Relaxed structures from a DFT study of Cl at the coincidence interface of Cu(111) with two sheets of 2H-MoS2

They can include metastable forms and reference structures, such as a clean host or a free molecule. Learned potentials proposed many of the starting structures, and made any amorphous part.

A slab (ClCu114Mo24S48), relaxed in r2SCAN+rVV10 with the first 31 atoms held:
187
Lattice="-10.0695 4.3602 0 1.2587 -10.9005 0 0 0 34.94" pbc="T T F"
S -2.632 -4.004 15.807
S -2.005 -9.453 15.914
S -7.037 -7.276 15.914
S -3.888 -6.866 15.863
S -0.783 -6.52 15.862
S -8.925 -4.73 15.922
S -5.735 -4.347 15.862
S -7.665 -1.822 15.914
S -4.483 -1.485 15.863
S -1.377 -1.145 15.862
S -9.595 0.7 15.863
S -6.408 1.083 15.93
Cu -3.868 -6.247 18.131
Cu -1.297 -6.195 18.132
Cu -5.197 -4.064 18.132
Cu -2.632 -4.004 18.092
Cu -0.071 -3.953 18.131
Cu -3.956 -1.811 18.131
Cu -1.401 -1.752 18.132
Cu -2.593 -8.385 18.217
Cu -6.429 -6.229 18.224
Cu -8.876 -1.819 18.224
Cu -6.445 -1.847 18.217
Cu -7.65 0.378 18.24
Cu -5.176 0.36 18.24
Cu -2.66 0.397 18.224
Cu -6.398 2.511 18.24
Cu -8.927 2.581 18.217
Cu 1.121 -10.511 18.276
Cu -0.075 -8.361 18.276
Cu -7.684 -4.04 18.276
S -3.681 -8.731 6.513
S -0.534 -8.368 6.513
S -8.716 -6.551 6.513
S -5.569 -6.188 6.514
S -2.422 -5.824 6.514
S -7.457 -3.644 6.513
S -4.31 -3.281 6.514
S -1.164 -2.918 6.514
S -9.345 -1.101 6.513
S -6.198 -0.738 6.513
S -3.051 -0.374 6.514
S -8.086 1.806 6.513
Mo -2.003 -9.458 8.07
Mo -7.037 -7.278 8.07
Mo -3.891 -6.915 8.071
Mo -0.744 -6.551 8.071
Mo -8.925 -4.734 8.07
Mo -5.779 -4.371 8.071
Mo -2.632 -4.008 8.072
Mo -7.667 -1.828 8.071
Mo -4.52 -1.464 8.071
Mo -1.373 -1.101 8.071
Mo -9.554 0.716 8.071
Mo -6.408 1.079 8.07
S -3.681 -8.732 9.629
S -0.534 -8.369 9.629
S -8.715 -6.55 9.629
S -5.569 -6.188 9.629
S -2.422 -5.825 9.629
S -7.458 -3.644 9.629
S -4.311 -3.28 9.629
S -1.163 -2.917 9.63
S -9.345 -1.101 9.629
S -6.199 -0.737 9.629
S -3.051 -0.373 9.629
S -8.086 1.806 9.629
S -3.911 -6.929 12.728
S -0.731 -6.565 12.73
S -5.8 -4.371 12.73
S -2.632 -4.004 12.681
S -4.525 -1.435 12.728
S -1.365 -1.077 12.73
S -9.529 0.71 12.728
S -2.006 -9.441 12.758
S -7.047 -7.285 12.759
S -8.926 -4.731 12.772
S -7.653 -1.828 12.758
S -6.408 1.083 12.765
Mo -3.686 -8.724 14.315
Mo -0.539 -8.362 14.322
Mo -8.715 -6.553 14.321
Mo -5.572 -6.181 14.294
Mo -2.429 -5.817 14.25
Mo -7.452 -3.638 14.321
Mo -4.302 -3.274 14.251
Mo -1.163 -2.923 14.251
Mo -9.345 -1.102 14.294
Mo -6.191 -0.732 14.316
Mo -3.048 -0.368 14.294
Mo -8.088 1.802 14.317
Cu -5.134 -6.907 20.23
Cu -2.61 -6.903 20.198
Cu -0.106 -6.899 20.247
Cu -3.885 -4.741 20.152
Cu -1.37 -4.721 20.153
Cu -5.154 -2.577 20.197
Cu -2.645 -2.553 20.153
Cu -0.135 -2.534 20.196
Cu -8.937 -0.358 20.229
Cu -3.898 -0.386 20.229
Cu -1.39 -0.371 20.25
Cu -1.365 -9.09 20.274
Cu -7.675 -6.903 20.276
Cu -8.926 -4.732 20.318
Cu -6.402 -4.747 20.25
Cu -7.672 -2.562 20.276
Cu -6.415 -0.384 20.253
Cu -7.676 1.821 20.252
Cu -5.137 1.81 20.253
Cu -2.633 -5.454 22.238
Cu -3.889 -3.287 22.239
Cu -1.381 -3.282 22.237
Cu -0.123 -9.835 22.316
Cu -3.881 -7.639 22.276
Cu -1.38 -7.64 22.288
Cu -7.659 -5.459 22.32
Cu -5.135 -5.453 22.276
Cu -0.13 -5.452 22.27
Cu -8.94 -3.276 22.322
Cu -6.407 -3.279 22.288
Cu -7.68 -1.095 22.291
Cu -5.154 -1.115 22.277
Cu -2.639 -1.119 22.27
Cu -0.115 -1.109 22.292
Cu -8.935 1.086 22.275
Cu -6.41 1.077 22.288
Cu -3.894 1.064 22.293
Cu -7.656 3.264 22.29
Cu 1.143 -10.559 24.348
Cu -2.638 -8.385 24.341
Cu -6.398 -6.194 24.34
Cu -3.887 -6.195 24.323
Cu -1.384 -6.194 24.325
Cu -7.669 -4.007 24.349
Cu -5.148 -4 24.338
Cu -2.636 -4.013 24.311
Cu -0.121 -4.01 24.322
Cu -8.937 -1.825 24.342
Cu -6.416 -1.829 24.343
Cu -3.898 -1.839 24.329
Cu -1.378 -1.84 24.326
Cu -7.671 0.35 24.341
Cu -5.157 0.338 24.343
Cu -2.643 0.331 24.347
Cu -8.913 2.523 24.347
Cu -6.402 2.523 24.34
Cu -0.134 -8.384 24.36
Cu -1.394 -9.12 26.416
Cu -7.67 -6.923 26.38
Cu -5.151 -6.928 26.378
Cu -2.633 -6.931 26.373
Cu -0.12 -6.922 26.377
Cu -8.928 -4.742 26.382
Cu -6.409 -4.746 26.376
Cu -3.894 -4.749 26.365
Cu -1.38 -4.743 26.366
Cu -7.672 -2.561 26.383
Cu -2.642 -2.568 26.367
Cu -0.121 -2.561 26.37
Cu -5.157 -2.546 26.409
Cu -8.933 -0.376 26.378
Cu -6.409 -0.379 26.411
Cu -3.906 -0.386 26.407
Cu -1.379 -0.385 26.38
Cu -7.652 1.788 26.415
Cu -5.153 1.783 26.408
Cu -0.098 -9.835 28.419
Cu -3.895 -7.611 28.398
Cu -1.369 -7.634 28.416
Cu -7.672 -5.471 28.418
Cu -5.156 -5.466 28.413
Cu -2.634 -5.467 28.409
Cu -0.13 -5.468 28.413
Cu -8.937 -3.295 28.421
Cu -6.428 -3.31 28.416
Cu -3.887 -3.312 28.409
Cu -1.378 -3.297 28.41
Cu -7.713 -1.129 28.4
Cu -2.604 -1.137 28.396
Cu -0.114 -1.111 28.418
Cu -8.955 1.073 28.416
Cu -7.681 3.27 28.418
Cu -5.158 -1.172 28.478
Cu -6.465 1.099 28.48
Cu -3.846 1.096 28.477
Cl -5.155 0.339 30.282

A slab (ClCu114Mo24S48), relaxed in r2SCAN+rVV10 with the first 31 atoms held:
187
Lattice="-10.0695 4.3602 0 1.2587 -10.9005 0 0 0 34.94" pbc="T T F"
S -2.632 -4.004 15.807
S -2.005 -9.453 15.914
S -7.037 -7.276 15.914
S -3.888 -6.866 15.863
S -0.783 -6.52 15.862
S -8.925 -4.73 15.922
S -5.735 -4.347 15.862
S -7.665 -1.822 15.914
S -4.483 -1.485 15.863
S -1.377 -1.145 15.862
S -9.595 0.7 15.863
S -6.408 1.083 15.93
Cu -3.868 -6.247 18.131
Cu -1.297 -6.195 18.132
Cu -5.197 -4.064 18.132
Cu -2.632 -4.004 18.092
Cu -0.071 -3.953 18.131
Cu -3.956 -1.811 18.131
Cu -1.401 -1.752 18.132
Cu -2.593 -8.385 18.217
Cu -6.429 -6.229 18.224
Cu -8.876 -1.819 18.224
Cu -6.445 -1.847 18.217
Cu -7.65 0.378 18.24
Cu -5.176 0.36 18.24
Cu -2.66 0.397 18.224
Cu -6.398 2.511 18.24
Cu -8.927 2.581 18.217
Cu 1.121 -10.511 18.276
Cu -0.075 -8.361 18.276
Cu -7.684 -4.04 18.276
S -3.68 -8.749 6.506
S -0.534 -8.386 6.506
S -8.715 -6.57 6.505
S -5.568 -6.206 6.506
S -2.422 -5.843 6.507
S -7.456 -3.663 6.506
S -4.309 -3.299 6.507
S -1.163 -2.936 6.507
S -9.345 -1.119 6.506
S -6.197 -0.756 6.506
S -3.051 -0.393 6.506
S -8.086 1.788 6.506
Mo -2.002 -9.476 8.063
Mo -7.037 -7.296 8.063
Mo -3.89 -6.933 8.063
Mo -0.743 -6.57 8.063
Mo -8.925 -4.753 8.063
Mo -5.778 -4.389 8.063
Mo -2.631 -4.026 8.064
Mo -7.666 -1.846 8.063
Mo -4.519 -1.482 8.063
Mo -1.372 -1.119 8.063
Mo -9.554 0.698 8.063
Mo -6.407 1.061 8.063
S -3.68 -8.75 9.621
S -0.533 -8.387 9.621
S -8.714 -6.569 9.621
S -5.569 -6.206 9.621
S -2.422 -5.843 9.622
S -7.457 -3.662 9.621
S -4.311 -3.299 9.622
S -1.162 -2.935 9.622
S -9.344 -1.119 9.621
S -6.198 -0.755 9.621
S -3.051 -0.392 9.621
S -8.085 1.788 9.621
S -3.911 -6.929 12.729
S -0.731 -6.566 12.73
S -5.8 -4.371 12.73
S -2.632 -4.005 12.681
S -4.525 -1.435 12.728
S -1.365 -1.077 12.731
S -9.529 0.709 12.728
S -2.006 -9.441 12.759
S -7.047 -7.285 12.759
S -8.925 -4.732 12.771
S -7.653 -1.828 12.76
S -6.408 1.082 12.765
Mo -1.163 -2.923 14.25
Mo -3.687 -8.723 14.316
Mo -0.538 -8.362 14.321
Mo -8.715 -6.552 14.322
Mo -5.572 -6.181 14.294
Mo -2.429 -5.817 14.251
Mo -7.452 -3.639 14.322
Mo -4.303 -3.274 14.25
Mo -9.346 -1.102 14.294
Mo -6.19 -0.731 14.316
Mo -3.048 -0.369 14.295
Mo -8.088 1.801 14.316
Cu -5.134 -6.91 20.23
Cu -2.609 -6.903 20.197
Cu -0.105 -6.899 20.248
Cu -6.403 -4.747 20.248
Cu -3.883 -4.742 20.153
Cu -1.369 -4.723 20.152
Cu -5.155 -2.578 20.197
Cu -2.644 -2.554 20.153
Cu -0.136 -2.534 20.197
Cu -8.936 -0.359 20.23
Cu -3.9 -0.387 20.228
Cu -1.393 -0.371 20.248
Cu -1.366 -9.092 20.275
Cu -7.674 -6.903 20.275
Cu -8.927 -4.732 20.318
Cu -7.67 -2.562 20.277
Cu -6.416 -0.385 20.252
Cu -7.678 1.822 20.253
Cu -5.137 1.81 20.252
Cu -2.629 -5.457 22.242
Cu -3.889 -3.291 22.238
Cu -1.382 -3.286 22.238
Cu -0.122 -9.834 22.316
Cu -3.881 -7.639 22.275
Cu -1.376 -7.641 22.285
Cu -7.659 -5.457 22.32
Cu -5.135 -5.456 22.267
Cu -0.128 -5.453 22.272
Cu -8.936 -3.274 22.322
Cu -6.407 -3.283 22.293
Cu -7.682 -1.097 22.296
Cu -5.158 -1.118 22.277
Cu -2.643 -1.122 22.27
Cu -0.119 -1.104 22.288
Cu -8.938 1.087 22.274
Cu -6.413 1.076 22.283
Cu -3.897 1.061 22.294
Cu -7.659 3.267 22.294
Cu -2.634 -8.384 24.332
Cu -6.399 -6.185 24.349
Cu -3.889 -6.195 24.321
Cu -1.375 -6.2 24.333
Cu -5.151 -4.013 24.331
Cu -2.636 -4.019 24.311
Cu -0.118 -4.015 24.329
Cu -6.422 -1.837 24.347
Cu -3.905 -1.85 24.328
Cu -1.378 -1.844 24.319
Cu -7.677 0.347 24.339
Cu -5.166 0.332 24.34
Cu -2.642 0.329 24.34
Cu -8.925 2.529 24.335
Cu -6.406 2.522 24.332
Cu 1.144 -10.552 24.356
Cu -0.122 -8.38 24.354
Cu -7.671 -4.009 24.363
Cu -8.936 -1.83 24.354
Cu -1.383 -9.115 26.381
Cu -7.668 -6.927 26.381
Cu -5.149 -6.93 26.375
Cu -2.638 -6.93 26.37
Cu -0.113 -6.932 26.406
Cu -8.931 -4.735 26.414
Cu -6.413 -4.733 26.407
Cu -3.894 -4.75 26.366
Cu -1.381 -4.745 26.365
Cu -7.677 -2.564 26.424
Cu -5.17 -2.573 26.401
Cu -2.639 -2.57 26.362
Cu -0.12 -2.565 26.369
Cu -8.924 -0.39 26.404
Cu -6.429 -0.394 26.405
Cu -3.9 -0.394 26.374
Cu -1.379 -0.392 26.374
Cu -7.67 1.797 26.378
Cu -5.153 1.788 26.377
Cu -0.139 -9.853 28.418
Cu -3.896 -7.657 28.413
Cu -1.402 -7.662 28.413
Cu -7.674 -5.512 28.413
Cu -5.14 -5.489 28.413
Cu -2.642 -5.477 28.409
Cu -0.159 -5.452 28.402
Cu -3.879 -3.302 28.405
Cu -1.383 -3.289 28.407
Cu -5.126 -1.098 28.405
Cu -2.637 -1.12 28.409
Cu -0.126 -1.117 28.414
Cu -8.94 1.089 28.414
Cu -6.411 1.085 28.416
Cu -3.901 1.064 28.418
Cu -7.669 3.247 28.418
Cu -8.977 -3.317 28.48
Cu -6.376 -3.319 28.479
Cu -7.678 -1.064 28.479
Cl -7.675 -2.563 30.299

A slab (ClCu114Mo24S48), relaxed in r2SCAN+rVV10 with the first 31 atoms held:
187
Lattice="-10.0695 4.3602 0 1.2587 -10.9005 0 0 0 34.94" pbc="T T F"
S -2.632 -4.004 15.807
S -2.005 -9.453 15.914
S -7.037 -7.276 15.914
S -3.888 -6.866 15.863
S -0.783 -6.52 15.862
S -8.925 -4.73 15.922
S -5.735 -4.347 15.862
S -7.665 -1.822 15.914
S -4.483 -1.485 15.863
S -1.377 -1.145 15.862
S -9.595 0.7 15.863
S -6.408 1.083 15.93
Cu -3.868 -6.247 18.131
Cu -1.297 -6.195 18.132
Cu -5.197 -4.064 18.132
Cu -2.632 -4.004 18.092
Cu -0.071 -3.953 18.131
Cu -3.956 -1.811 18.131
Cu -1.401 -1.752 18.132
Cu -2.593 -8.385 18.217
Cu -6.429 -6.229 18.224
Cu -8.876 -1.819 18.224
Cu -6.445 -1.847 18.217
Cu -7.65 0.378 18.24
Cu -5.176 0.36 18.24
Cu -2.66 0.397 18.224
Cu -6.398 2.511 18.24
Cu -8.927 2.581 18.217
Cu 1.121 -10.511 18.276
Cu -0.075 -8.361 18.276
Cu -7.684 -4.04 18.276
S -3.681 -8.735 6.513
S -0.534 -8.371 6.513
S -8.716 -6.555 6.513
S -5.569 -6.191 6.513
S -2.422 -5.828 6.514
S -7.457 -3.648 6.513
S -4.31 -3.285 6.514
S -1.164 -2.921 6.514
S -9.345 -1.104 6.513
S -6.198 -0.741 6.513
S -3.052 -0.378 6.513
S -8.087 1.802 6.513
Mo -2.003 -9.461 8.07
Mo -7.038 -7.281 8.07
Mo -3.891 -6.918 8.071
Mo -0.744 -6.555 8.071
Mo -8.926 -4.738 8.07
Mo -5.779 -4.375 8.071
Mo -2.632 -4.011 8.072
Mo -7.667 -1.831 8.07
Mo -4.52 -1.467 8.071
Mo -1.373 -1.104 8.07
Mo -9.555 0.712 8.071
Mo -6.408 1.076 8.07
S -3.681 -8.735 9.628
S -0.534 -8.372 9.628
S -8.715 -6.554 9.628
S -5.57 -6.191 9.629
S -2.422 -5.829 9.629
S -7.458 -3.648 9.628
S -4.311 -3.284 9.629
S -1.163 -2.92 9.629
S -9.345 -1.105 9.629
S -6.199 -0.741 9.628
S -3.052 -0.377 9.629
S -8.086 1.803 9.628
S -3.911 -6.929 12.729
S -0.73 -6.566 12.731
S -5.8 -4.371 12.731
S -2.632 -4.004 12.682
S -4.525 -1.435 12.729
S -1.365 -1.078 12.732
S -9.53 0.71 12.729
S -2.006 -9.442 12.759
S -7.048 -7.285 12.759
S -8.925 -4.731 12.772
S -7.653 -1.828 12.759
S -6.408 1.082 12.766
Mo -3.686 -8.724 14.316
Mo -0.538 -8.363 14.321
Mo -8.715 -6.552 14.322
Mo -5.573 -6.182 14.295
Mo -2.429 -5.816 14.25
Mo -7.452 -3.638 14.322
Mo -4.302 -3.274 14.251
Mo -1.163 -2.923 14.251
Mo -9.345 -1.102 14.295
Mo -6.191 -0.732 14.316
Mo -3.047 -0.369 14.295
Mo -8.088 1.802 14.316
Cu -5.135 -6.91 20.229
Cu -2.611 -6.903 20.198
Cu -0.108 -6.897 20.249
Cu -6.406 -4.748 20.249
Cu -3.887 -4.743 20.153
Cu -1.371 -4.72 20.153
Cu -5.157 -2.58 20.197
Cu -2.647 -2.554 20.153
Cu -0.139 -2.534 20.197
Cu -8.939 -0.359 20.23
Cu -3.899 -0.388 20.228
Cu -1.394 -0.37 20.25
Cu -1.366 -9.09 20.276
Cu -7.678 -6.904 20.276
Cu -8.929 -4.733 20.317
Cu -7.672 -2.562 20.275
Cu -6.417 -0.385 20.252
Cu -7.677 1.821 20.252
Cu -5.137 1.808 20.252
Cu -2.634 -5.453 22.239
Cu -3.893 -3.29 22.238
Cu -1.387 -3.281 22.241
Cu -0.125 -9.835 22.321
Cu -3.882 -7.641 22.275
Cu -1.381 -7.639 22.288
Cu -7.665 -5.462 22.319
Cu -5.142 -5.459 22.271
Cu -0.134 -5.447 22.273
Cu -8.941 -3.275 22.315
Cu -6.413 -3.286 22.291
Cu -7.685 -1.096 22.291
Cu -5.157 -1.118 22.272
Cu -2.642 -1.121 22.274
Cu -0.124 -1.106 22.292
Cu -8.941 1.088 22.272
Cu -6.411 1.075 22.288
Cu -3.895 1.061 22.293
Cu -7.661 3.264 22.29
Cu -2.634 -8.387 24.341
Cu -6.412 -6.198 24.347
Cu -3.892 -6.195 24.316
Cu -1.387 -6.192 24.326
Cu -5.156 -4.014 24.326
Cu -2.641 -4.009 24.318
Cu -0.128 -4.001 24.33
Cu -8.944 -1.828 24.34
Cu -6.423 -1.834 24.332
Cu -3.901 -1.845 24.327
Cu -1.382 -1.839 24.337
Cu -5.154 0.33 24.341
Cu -7.681 0.35 24.332
Cu -8.931 2.529 24.34
Cu -6.409 2.523 24.333
Cu 1.137 -10.562 24.362
Cu -0.129 -8.381 24.355
Cu -7.685 -4.015 24.356
Cu -2.641 0.329 24.354
Cu -1.375 -9.12 26.41
Cu -7.684 -6.93 26.41
Cu -5.154 -6.927 26.372
Cu -2.643 -6.929 26.368
Cu -0.13 -6.923 26.378
Cu -8.948 -4.753 26.414
Cu -6.417 -4.745 26.377
Cu -3.9 -4.747 26.361
Cu -1.386 -4.745 26.364
Cu -7.682 -2.562 26.381
Cu -5.166 -2.566 26.371
Cu -2.643 -2.554 26.394
Cu -0.126 -2.55 26.4
Cu -8.941 -0.382 26.375
Cu -6.426 -0.385 26.376
Cu -3.894 -0.397 26.405
Cu -1.384 -0.39 26.419
Cu -7.674 1.795 26.377
Cu -5.16 1.789 26.377
Cu -3.902 -7.649 28.414
Cu -1.393 -7.633 28.414
Cu -7.643 -5.453 28.411
Cu -5.155 -5.474 28.409
Cu -2.65 -5.476 28.404
Cu -0.128 -5.471 28.412
Cu -8.936 -3.272 28.419
Cu -6.423 -3.289 28.416
Cu -3.921 -3.308 28.403
Cu -1.388 -3.331 28.397
Cu -7.683 -1.11 28.416
Cu -5.185 -1.119 28.413
Cu -8.925 1.056 28.414
Cu -6.423 1.065 28.418
Cu -3.938 1.085 28.409
Cu -7.656 3.243 28.415
Cu -0.127 -9.787 28.484
Cu -2.688 -1.139 28.474
Cu -0.086 -1.137 28.479
Cl -1.394 -0.392 30.3

A slab (ClCu113Mo24S48), relaxed in r2SCAN+rVV10 with the first 31 atoms held:
186
Lattice="-10.0695 4.3602 0 1.2587 -10.9005 0 0 0 34.94" pbc="T T F"
S -2.632 -4.004 15.807
S -2.005 -9.453 15.914
S -7.037 -7.276 15.914
S -3.888 -6.866 15.863
S -0.783 -6.52 15.862
S -8.925 -4.73 15.922
S -5.735 -4.347 15.862
S -7.665 -1.822 15.914
S -4.483 -1.485 15.863
S -1.377 -1.145 15.862
S -9.595 0.7 15.863
S -6.408 1.083 15.93
Cu -3.868 -6.247 18.131
Cu -1.297 -6.195 18.132
Cu -5.197 -4.064 18.132
Cu -2.632 -4.004 18.092
Cu -0.071 -3.953 18.131
Cu -3.956 -1.811 18.131
Cu -1.401 -1.752 18.132
Cu -2.593 -8.385 18.217
Cu -6.429 -6.229 18.224
Cu -8.876 -1.819 18.224
Cu -6.445 -1.847 18.217
Cu -7.65 0.378 18.24
Cu -5.176 0.36 18.24
Cu -2.66 0.397 18.224
Cu -6.398 2.511 18.24
Cu -8.927 2.581 18.217
Cu 1.121 -10.511 18.276
Cu -0.075 -8.361 18.276
Cu -7.684 -4.04 18.276
S -3.681 -8.718 6.512
S -0.534 -8.355 6.512
S -8.716 -6.538 6.512
S -5.569 -6.175 6.512
S -2.422 -5.811 6.513
S -7.457 -3.631 6.512
S -4.31 -3.268 6.513
S -1.164 -2.905 6.513
S -9.345 -1.088 6.512
S -6.198 -0.725 6.512
S -3.052 -0.361 6.512
S -8.087 1.819 6.512
Mo -2.003 -9.445 8.069
Mo -7.038 -7.265 8.069
Mo -3.891 -6.902 8.069
Mo -0.744 -6.539 8.069
Mo -8.926 -4.721 8.069
Mo -5.779 -4.358 8.069
Mo -2.632 -3.995 8.07
Mo -7.667 -1.815 8.069
Mo -4.52 -1.451 8.069
Mo -1.373 -1.088 8.069
Mo -9.555 0.729 8.069
Mo -6.408 1.092 8.069
S -3.681 -8.719 9.627
S -0.534 -8.356 9.627
S -8.715 -6.538 9.627
S -5.57 -6.175 9.627
S -2.422 -5.813 9.627
S -7.458 -3.631 9.627
S -4.311 -3.268 9.628
S -1.163 -2.904 9.628
S -9.345 -1.088 9.627
S -6.199 -0.724 9.627
S -3.052 -0.361 9.627
S -8.086 1.819 9.627
S -3.911 -6.928 12.729
S -0.731 -6.565 12.731
S -5.8 -4.371 12.731
S -2.632 -4.004 12.682
S -4.524 -1.434 12.729
S -1.365 -1.077 12.731
S -9.529 0.711 12.729
S -2.006 -9.44 12.759
S -7.047 -7.284 12.759
S -8.925 -4.731 12.772
S -7.653 -1.827 12.76
S -6.408 1.083 12.766
Mo -3.687 -8.722 14.316
Mo -0.538 -8.362 14.322
Mo -8.715 -6.553 14.322
Mo -5.572 -6.182 14.294
Mo -2.429 -5.816 14.251
Mo -7.452 -3.638 14.322
Mo -4.302 -3.273 14.251
Mo -1.164 -2.923 14.251
Mo -9.346 -1.102 14.295
Mo -6.191 -0.731 14.317
Mo -3.047 -0.368 14.295
Mo -8.087 1.803 14.316
Cu -5.135 -6.91 20.23
Cu -2.61 -6.905 20.195
Cu -0.107 -6.899 20.249
Cu -6.402 -4.747 20.248
Cu -3.886 -4.742 20.153
Cu -1.371 -4.722 20.15
Cu -5.157 -2.577 20.196
Cu -2.646 -2.554 20.152
Cu -0.136 -2.536 20.197
Cu -8.94 -0.359 20.23
Cu -3.898 -0.387 20.23
Cu -1.391 -0.37 20.246
Cu -1.365 -9.092 20.276
Cu -7.674 -6.905 20.275
Cu -8.927 -4.732 20.316
Cu -7.672 -2.562 20.277
Cu -6.416 -0.383 20.252
Cu -7.676 1.821 20.253
Cu -5.138 1.81 20.253
Cu -2.633 -5.459 22.236
Cu -3.892 -3.288 22.236
Cu -1.385 -3.286 22.237
Cu -0.117 -9.839 22.32
Cu -3.883 -7.64 22.28
Cu -1.381 -7.641 22.286
Cu -7.658 -5.46 22.316
Cu -5.137 -5.458 22.271
Cu -0.136 -5.454 22.274
Cu -8.939 -3.275 22.321
Cu -6.408 -3.281 22.289
Cu -7.684 -1.093 22.29
Cu -5.156 -1.114 22.276
Cu -2.636 -1.121 22.268
Cu -0.119 -1.107 22.287
Cu -8.938 1.086 22.276
Cu -6.412 1.077 22.29
Cu -3.894 1.064 22.294
Cu -7.658 3.263 22.296
Cu -2.64 -8.384 24.338
Cu -0.131 -8.384 24.348
Cu -6.399 -6.195 24.345
Cu -3.893 -6.197 24.327
Cu -1.397 -6.202 24.335
Cu -5.151 -4.013 24.326
Cu -2.641 -4.02 24.304
Cu -0.125 -4.013 24.322
Cu -8.943 -1.824 24.341
Cu -6.42 -1.827 24.335
Cu -3.896 -1.841 24.322
Cu -1.373 -1.845 24.325
Cu -5.16 0.339 24.342
Cu -2.64 0.328 24.341
Cu -7.674 0.351 24.343
Cu -8.923 2.527 24.34
Cu -6.408 2.523 24.347
Cu 1.157 -10.566 24.361
Cu -7.673 -4.01 24.35
Cu -1.392 -9.11 26.385
Cu -7.645 -6.939 26.42
Cu -5.151 -6.941 26.403
Cu -2.663 -6.943 26.409
Cu -0.127 -6.923 26.371
Cu -8.939 -4.744 26.384
Cu -6.418 -4.745 26.377
Cu -3.897 -4.745 26.364
Cu -1.381 -4.745 26.358
Cu -7.676 -2.558 26.376
Cu -5.163 -2.563 26.366
Cu -2.637 -2.567 26.361
Cu -0.114 -2.56 26.375
Cu -8.926 -0.372 26.383
Cu -6.419 -0.357 26.416
Cu -3.914 -0.385 26.382
Cu -1.38 -0.389 26.374
Cu -7.655 1.789 26.413
Cu -5.173 1.784 26.41
Cu -0.12 -9.832 28.422
Cu -1.363 -7.648 28.411
Cu -7.686 -5.454 28.415
Cu -2.629 -5.456 28.399
Cu -0.125 -5.47 28.411
Cu -5.158 -5.436 28.389
Cu -8.939 -3.292 28.418
Cu -6.421 -3.283 28.416
Cu -3.896 -3.292 28.408
Cu -1.394 -3.288 28.406
Cu -7.691 -1.128 28.389
Cu -5.152 -1.136 28.387
Cu -2.645 -1.116 28.412
Cu -0.146 -1.109 28.414
Cu -3.87 1.05 28.396
Cu -8.974 1.057 28.393
Cu -3.852 -7.644 28.467
Cu -7.72 3.257 28.473
Cl -6.413 2.357 30.083
